Simulation summary

| Crystal | Symmetry | Case | Theory | Remark | Result | measured |
|---|---|---|---|---|---|---|
| Al6N2P3As | Cm | neutral P vacancy (site 2 of 3), 36-atom cell, from the pure elements | DFT (r2SCAN) | - | defect formation enthalpy ΔHf 3.41 eV | - |
| Pb4SnS5 (010) surface | C2/m | 4.1 Å film | DFT (LDA) | - | electron affinity (EA) 3.54 eV | - |
| AgSbSeS2 | Cm | - | PET-OMat-S (machine-learned potential) | - | volume per atom 26.2 Å³/atom | - |
| Zr5AlPb2 | I4/mcm | - | BEEF-vdW | doubtful: it includes the strain energy of another functional's geometry | E_f -0.30 eV atom⁻¹ | - |
| NaTl2CrCl6 (11-20) surface | P-3m1 | 13.8 Å film | r2SCAN+rVV10 | - | ionization potential 6.87 eV | - |
| Sc2SeS | P63/mmc | neutral Sc vacancy, 32-atom cell, from the pure elements | DFT (PBEsol) | - | defect formation enthalpy ΔHf 1.93 eV | - |
| NaAgC2 | P4/mmm | - | PBEsol+D3 | - | directionally averaged hole effective mass (harmonic mean) 0.938 m_e | - |
| SrAgIn2 | Cmcm | neutral Ag-site vacancy, 32-atom cell, from the pure elements | hybrid DFT (HSE06) | doubtful: it includes the strain energy of another functional's geometry | defect formation enthalpy ΔHf 1.00 eV | - |
| HfTa2TiO8 | Cm | neutral Ta-site vacancy (site 1 of 2), 36-atom cell | optB88-vdW | - | DOS within ~0.4 eV of EF 0.155 states/eV per atom | - |
| Y3Ag2Ga | P4/mmm | - | r2SCAN+rVV10 | - | volume per atom 23.1 Å³/atom | - |
| CdGa2SiO6 | P-3m1 | neutral Cd-on-Ga antisite, 40-atom cell, from the pure elements | BLYP+D3 | doubtful: it includes the strain energy of another functional's geometry | defect formation enthalpy ΔHf 3.59 eV | - |
| Lu5Tl3 | P63/mcm | neutral Tl-on-Lu antisite (8-fold site), 32-atom cell | WC | - | DOS within ~0.4 eV of EF 0.966 states/eV per atom | - |
| Ti3TaAl2C2 | P3m1 | Ag atom occupying a Ti lattice site (site 2 of 3), 1 in 12 | hybrid DFT (HSE06) | - | DOS within ~0.4 eV of EF 0.375 states/eV per atom | - |
| Ag2SnSe3 | Fdd2 | Na atom occupying an Ag lattice site (site 1 of 3), 1 in 8 | MS-PBEl | - | computed largest energy gap near the Fermi level 0.429 eV | undoped Ag2SnSe3 (phase not stated): band gap 0.84 eV (77 K, photoelectric measurements) |
| TiTe (110) surface | Pnma | 9.7 Å film | HISS+SOC | - | ionization potential 4.49 eV | - |
| In2ScAgPd2 | I4mm | - | vdW-DF-cx | - | DOS within ~0.4 eV of EF 0.355 states/eV per atom | - |